DFT results

crystal  space group  system  functional  remark  result
Cs2Rb2RhO4  Cm  -  TASK  -  net moment 0.33 μB/atom
HCdOF  Pmn21  (100)-oriented surface, t_film = 12.1 Å  LDA  -  ionization energy 6.61 eV
CoAg2Cu  R3m  -  PET-OMat-S (machine-learned potential)  -  elastic constant C44 28.73 GPa; Poisson's ratio (Hill average) 0.359; longitudinal speed of sound in a polycrystal 4.162 km/s; transverse speed of sound in a polycrystal 1.954 km/s; elastic Debye temperature 267.2 K
Mo3IrPtAl3  R3  neutral Ir-on-Pt antisite defect, 32-atom host supercell, chemical potentials taken from the elemental phases  SCAN+rVV10  doubtful: it includes the strain energy of another functional's geometry  defect formation energy 0.14 eV
C14 Laves phase ScTc2  -  (10-10)-oriented surface, t_film = 4.5 Å  PBEsol  -  density of states within about 0.2 eV of the Fermi level 1.421 states/eV per atom
BaPd4Bi2  P42/mnm  neutral Bi vacancy, 28-atom cell  r2SCAN  -  mean outward shift of the defect site's first shell of neighbours 0.113 Å; largest shift of a host atom 1.536 Å
Hf3Pd2Al3  P-62m  -  HSE06  -  volume 18.4 Å³/atom
MgLaNO  Pmc21  neutral N vacancy, 32-atom cell  vdW-DF2  -  net spin moment of the cell 0.999 μB; largest spin moment on one atom 0.067 μB
CuCd2GaS4  Cm  -  r²SCAN50  -  theoretical widest gap near the Fermi level 3.866 eV; theoretical gap between filled and empty levels 3.866 eV
Ca4Zn2N2BiSb  Pm  -  HSE06  -  mean electron mass 0.70 m_e
Y2Au2Bi  P4/mbm  -  HSE06  doubtful: it includes the strain energy of another functional's geometry  energy of formation -0.88 eV/atom
Ba2CdSe2F2  P-4m2  S at the F position (site 1 of 2), 1 out of 8  SevenNet-0 (machine-learned potential)  -  substitution energy 5.27 eV